Nb2In (I4/mmm, #139), niobium-site vanadium, 1 in every 18 substituted | MACE-MPA-0 (machine-learned potential) | substitutional energy: 0.13 eV
ScAu (Pm-3m), Y substituting for Sc, 1 in 16 | r2SCAN-L (remark: doubtful: it includes the strain energy of another functional's geometry) | substitutional energy: -0.03 eV
NbMo7 (R-3m, #166), niobium-site scandium (ScNb), 1 in every 4 substituted | PBEsol | substitutional energy: 0.32 eV
Au3NbTe4 (P-43m, #215), tellurium-site arsenic (AsTe), 1 in every 16 substituted | r2SCAN+rVV10+SOC (remark: doubtful: it includes the strain energy of another functional's geometry) | substitutional energy: 0.67 eV
InGaAsSb (Pmn21), Ge substituting for Ga, 1 in 8 | r2SCAN | substitutional energy: 1.34 eV
La5Sn3I (P63/mcm), Se substituting for I, 1 in 4 | PBEsol | substitutional energy: -1.29 eV
Rb2Cu2ZrS4 (P-1), Ra substituting for Rb, 1 in 6 | HSE06 (remark: doubtful: it includes the strain energy of another functional's geometry) | substitutional energy: -0.71 eV
Pd2Te2SeS, selenium-site bromine (BrSe) in a sheet, 1 in every 4 substituted | HSE06+D3(BJ) (remark: doubtful: it includes the strain energy of another functional's geometry) | substitutional energy: 0.15 eV
HfSe3 (P21/m), Co substituting for Se (site 1 of 3), 1 in 24 | rVV10 (remark: doubtful) | substitutional energy: 1.12 eV
Fe3Si (Fm-3m), Cr substituting for Si, 1 in 8 | r2SCAN+rVV10 (remark: doubtful: it includes the strain energy of another functional's geometry) | substitutional energy: 1.40 eV
YBiO3 (C2/c), Zn substituting for Bi, 1 in 8 | r2SCAN+rVV10 (remark: doubtful: it includes the strain energy of another functional's geometry) | substitutional energy: 1.62 eV
RbFeSe2 (C2/c, #15), selenium-site chlorine (ClSe), 1 in every 16 substituted | PBEsol (remark: doubtful) | substitutional energy: -0.47 eV
AgIn6Au5Sn3 (P1, #1), indium-site bismuth (BiIn) (site 1 of 6), 1 in every 12 substituted | LDA (remark: doubtful: it includes the strain energy of another functional's geometry) | substitutional energy: 0.61 eV
Pd3ZnIn2 (P4/mmm, #123), palladium-site nickel (NiPd) (next to 4 In, 6 Pd and 4 Zn), 1 in every 12 substituted | PBEsol | substitutional energy: 0.85 eV
TeSe2, Ga substituting for Te in a sheet, 1 in 16 | AM05 (remark: doubtful: it includes the strain energy of another functional's geometry) | substitutional energy: -0.62 eV
PtNiAl2 (I-4m2), Ag substituting for Pt, 1 in 9 | TM (remark: doubtful: it includes the strain energy of another functional's geometry) | substitutional energy: 1.91 eV
ZrWMo2S8 (P3m1, #156), molybdenum-site iron (FeMo) (site 2 of 2), 1 in every 8 substituted | PET-OMat-S (machine-learned potential) (remark: doubtful: it includes the strain energy of another functional's geometry) | substitutional energy: 2.65 eV
rhombohedral BaBiO3, bismuth-site selenium (SeBi) (site 2 of 2), 1 in every 6 substituted | PET-MAD-S 1.6 (machine-learned potential) | substitutional energy: 1.09 eV
SrAgSi (I-4m2), Au substituting for Ag, 1 in 10 | PET-OMAD-S (machine-learned potential) | substitutional energy: -0.86 eV
scheelite-type BaWO4 (I4_1/a, #88), tungsten-site hafnium (HfW), 1 in every 4 substituted | r2SCAN (remark: doubtful) | substitutional energy: 2.90 eV
rock-salt InAs (Fm-3m, #225), indium-site lithium (LiIn), 1 in every 16 substituted | rMS-RPBEl (remark: doubtful: it includes the strain energy of another functional's geometry) | substitutional energy: -0.18 eV
2H-TaSe2, selenium-site tin (SnSe), 1 in every 16 substituted | LDA (remark: doubtful: it includes the strain energy of another functional's geometry) | substitutional energy: 1.83 eV
L12 Ni3Ge, nickel-site rhenium (ReNi), 1 in every 24 substituted | PET-OMat-S (machine-learned potential) | substitutional energy: 1.46 eV
A15 Nb3Pt (Pm-3n), Zn substituting for Pt, 1 in 8 | WC (remark: doubtful: it includes the strain energy of another functional's geometry) | substitutional energy: 1.23 eV
Nb3S4 (P6_3/m, #176), niobium-site zirconium (ZrNb), 1 in every 12 substituted | optB88-vdW (remark: doubtful: it includes the strain energy of another functional's geometry) | substitutional energy: -1.09 eV
CaZn3Al (I4mm, #107), zinc-site indium (InZn) (4-fold site), 1 in every 15 substituted | PBEsol | substitutional energy: -0.09 eV
Pb3SnTe4 (R-3m, #166), tellurium-site iodine (ITe) (next to 3 Pb and 3 Sn), 1 in every 16 substituted | r2SCAN | substitutional energy: 0.40 eV
GeS2O8 (C2/m), P substituting for O (site 2 of 3), 1 in 24 | PBEsol+D3(BJ) (remark: doubtful: it includes the strain energy of another functional's geometry) | substitutional energy: 4.89 eV
2H-TaS2, sulfur-site silicon (SiS), 1 in every 16 substituted | rev-vdW-DF2 (remark: doubtful: it includes the strain energy of another functional's geometry) | substitutional energy: 3.11 eV
YScIn6 (P4/mmm, #123), indium-site germanium (GeIn) (next to 8 In and 4 Y), 1 in every 24 substituted | PBEsol | substitutional energy: -0.03 eV
Sr2Pt3AgAl4 (P-4m2, #115), strontium-site lanthanum (LaSr), 1 in every 8 substituted | WC (remark: doubtful: it includes the strain energy of another functional's geometry) | substitutional energy: -0.33 eV
Sc5Co2Ag (Fmmm), Cd substituting for Ag, 1 in 4 | SevenNet-0 (machine-learned potential) | substitutional energy: 0.13 eV